Calculated properties

Within DFT (PBEsol), In2GaAlO6 (P-6m2) (+1% biaxial strain in the (11-20) plane) is found to have a lowest zone-center optical phonon frequency (negative if imaginary) of 85.05 cm^-1, a mean clamped-ion dielectric constant of 4.273 and an orientationally averaged refractive index in the long-wavelength limit of 2.067.